Calculated properties

crystal  symmetry  system  method  remark  result
CdSr2SeO6  Fm-3m  -  HSE06 hybrid DFT  -  E_f -1.76 eV per atom
CdZrN2  P3m1  on the lattice of ZnZrN2  DD-RSH-CAM  -  calculated smallest valence-to-conduction band gap at the same k-point 3.296 eV
Ni8W  I4/mmm  -  r²SCAN+rVV10  -  E_f -0.01 eV per atom
ordered Cr2In0.5Ga0.5  P4/nmm  -  DFT (PBEsol)  doubtful  atomic volume 13.1 Å³/atom
double perovskite TaLa2NaO6  -  -  DFT (PBEsol)  -  atomic volume 13.7 Å³/atom
SnVS2Se2  P-3m1  -  r²SCAN+rVV10  -  lowest optical phonon frequency at Γ (imaginary shown as negative) 26.77 1/cm
Cu2Nb  I4/mmm  cell parameters taken from MoCu2  MACE-MPA-0 (machine-learned potential)  -  shear modulus (VRH average) 46.99 GPa; Young's modulus (Voigt–Reuss–Hill average) 129.7 GPa; elastic stiffness c11 241.4 GPa; elastic stiffness c12 144.3 GPa; elastic stiffness c13 158.4 GPa; elastic stiffness c33 222.7 GPa
Pt4Zr2HfGe2Si2  Immm  -  SOGGA  -  average DOS within approximately ±0.4 eV of the Fermi level 0.317 states/eV per atom